First-principles data

## the reaction Ir(EtCp)(cod)* + O* → Ir(cyclo[C(CHCH3)CHCHCHCH])(cod)* + OH* on Ir(111), cod: 1,5-cyclooctadiene
r²SCAN+rVV10//rev-vdW-DF2 results
remark: the same calculation in rev-vdW-DF2 missed its lab check
activation barrier from the separately adsorbed reactants: 1.37 eV

## reaction Ru(chd)(CO)3* + O* → Ru(cyclo[CH2CHCHCHCHCH])(CO)3* + OH* on Ru(10-15), chd: 1,3-cyclohexadiene
RPBE//rev-vdW-DF2 results
remark: the barrier may be far too high, as the path may not begin at the reactant's lowest pose
activation barrier from the separately adsorbed reactants: 1.45 eV

## the reaction AlF* + H* → Al* + HF* on W(110)
r²SCAN+rVV10//rev-vdW-DF2 results
remark: the same calculation in rev-vdW-DF2 missed its lab check
activation barrier from the separately adsorbed reactants: 2.78 eV

## elementary step HBr(ads) + O(ads) → OH(ads) + Br(ads) on Mo(321)
r²SCAN+rVV10//rev-vdW-DF2 results
remark: the same calculation in rev-vdW-DF2 missed its lab check
activation barrier from the separately adsorbed reactants: 0.10 eV